compound  system  functional  remark  clean-wall barrier for an equal wall area [eV]
Hi⁺ bonded to O at the 180° domain boundary on the (100) plane in polar Pca2₁ ZrO2  tetragonal mode in phase across the wall, in-register polar layers, +1 charge state, defect position (0.25, 0.75, 0.25) in nonpolar parent cell units, O site of coordination number 3, one defect every 51 Å² of wall, non-crossing wall motion (O within its cation tetrahedron)  PBEsol on r2SCAN+rVV10 geometries  not checked against measurements; depends on the cell's width  0.198
Zr in place of Hf at the 180° domain wall on (100) in polar orthorhombic (Pca21) HfO2  with the tetragonal pattern kept and the polar layers in register, charge 0, defect at (0, 0, 0) of the non-polar parent's cell, one defect per 51 Å² of wall, wall moving with oxygen staying in its cation tetrahedron  PBEsol on r2SCAN+rVV10 geometries  not checked against measurements; depends on the cell's width  0.321
Y substituting for Hf at the 180° domain wall on (010) in ferroelectric orthorhombic (Pca2_1) Hf0.5Zr0.5O2  with the tetragonal pattern kept and the polar layers in register, cations ordered in planes that alternate along c, at +1% biaxial strain across the polar axis, charge -1, defect at (0, 0, 0) of the non-polar parent's cell, one defect per 53 Å² of wall, wall moving with oxygen staying in its cation tetrahedron  HSE06 on r2SCAN+rVV10 geometries  not checked against measurements  0.206
Al in place of Hf at the 180° domain wall on (110) in polar orthorhombic (Pca21) Hf0.5Zr0.5O2  with the tetragonal pattern reversed and the polar layers in register, cations ordered in planes that alternate along c, charge -1, defect at (0, 0, 0) of the non-polar parent's cell, one defect per 74 Å² of wall, wall moving with oxygen crossing the cation plane  HSE06 on r2SCAN+rVV10 geometries  not checked against measurements; depends on the cell's width  0.283